Calculated properties

amorphous InGaZnO4 of low density (4.75 g/cm³), Ga atom (bonded to 4 O; 3.87 Å from the defect) at interstitial H (charge -1; as H on metal; nearest metals Ga at 1.7 Å, Zn at 1.7 Å, Zn at 3.4 Å, In at 3.6 Å and Zn at 3.6 Å) by LAK on r²SCAN geometries (remark: such values missed their lab check; a learned potential made the glass; usually not the lowest form at this charge) → nuclear quadrupole coupling constant C_Q of ⁷¹Ga 28.4 MHz